Computed values

With DFT-r2SCAN, we obtain for an In atom (with a share of the trapped electrons; neighbours O at 2.20, 2.23, 2.25 and 2.28 Å; nearest metal Zn at 2.56 Å; 2.7 Å from the defect) at interstitial H (charge -1; as a hydroxyl; nearest metals Zn at 2.5 Å, Zn at 2.7 Å, In at 2.7 Å, In at 3.0 Å and In at 3.0 Å) in amorphous indium zinc oxide with an atomic In:Zn ratio of 2:1 (remark: such values missed their lab check, which had only other elements; a learned potential made the glass; the structure isn't a minimum in HSE06; it may ionize in a larger cell; metals trap two of the electrons, and in HSE06 such forms are almost never as stable as charge +1; includes a lasting rearrangement of the glass) a quadrupole coupling C_Q of ¹¹⁵In of -315 MHz and a field-gradient asymmetry η of 0.33.